Calculated properties

BaSi<sub>7</sub>P<sub>10</sub> (P1) / r2SCAN / volume per atom 20.6 Å³/atom
ordered Ba<sub>1.5</sub>Sr<sub>0.5</sub>ZnWO<sub>6</sub> (R3m) / HSE06 / calculated VBM–CBM gap 4.51 eV
Fe<sub>4</sub>CoAl<sub>2</sub> (R-3m) / r2SCAN / maximum local magnetic moment 2.69 Bohr magnetons / magnetisation μ<sub>0M</sub> 1.50 T / absolute DOS spin polarization at E<sub>F</sub> 32 % / magnetic energy difference ΔE = E<sub>other</sub> − E<sub>FM</sub> (lowest-energy other order) 78 meV per magnetic atom
HgBeSi<sub>2</sub>N<sub>4</sub> (I-4), (121) surface / r2SCAN (remark: may be polar) / surface energy 1.78 J m-2
ZnGaAsS (R3m) / HSE06 / calculated VBM–CBM gap 1.54 eV
Mg<sub>4</sub>VO<sub>5</sub> (I4/m) / HSE06 / calculated direct band gap 3.25 eV / density ρ 4.01 g/cc / E<sub>hull</sub> (compound itself excluded from the hull) 8 meV/atom
Cu2Ga2TeS3 (C2), (101) surface / r2SCAN (remark: on (101), C next to Ga, H to S) / r2SCAN CH<sub>4</sub>* dissociation barrier 1.66 eV / activation barrier E<sub>a</sub> for dissociative adsorption of CH<sub>4</sub>(g) calculated with the r2SCAN functional 1.562 eV / dissociative chemisorption energy of CH<sub>4</sub> with fragments on neighbouring sites at the r²SCAN level 0.37 eV / r2SCAN TS energy for CH<sub>4</sub> dissociation relative to the gas-phase molecule and clean surface 1.56 eV
ordered Ga<sub>0.5</sub>Al<sub>0.5</sub>Bi (I-42d), face: (1 1 6) / r2SCAN+rVV10 / area-weighted mean surface energy from the Wulff construction 0.57 J m-2 / flatness of the equilibrium crystal habit 1 / elongation of the Wulff shape 1.05 / ECS sphericity 0.94 / E<sub>f</sub> of a 5 nm nanoparticle 0.162 eV/atom / area fraction of {116} facets in the Wulff shape 0.0 %